Ag2CuGeSe4 (space group I-4) was studied in DFT-r2SCAN, where its wavelength (dip in reflectance) equals 500 nm and its reflectance (dip in reflectance) equals 19 %.
Within r²SCAN+rVV10, AgAlCl4 (space group I-4) is found to have a distance to the next valence band of 0.03 eV.